Simulation summary

## HfO2: polar orthorhombic HfO2 with 1 C and 1 Zr added, and 1 Hf and 2 O removed, in charge state +2, structure b40c4b
PBEsol results
energy from the start: 0.71 eV

## Gd2CI2 (space group P-3m1)
r²SCAN+rVV10 results
computed least direct gap: 0.80 eV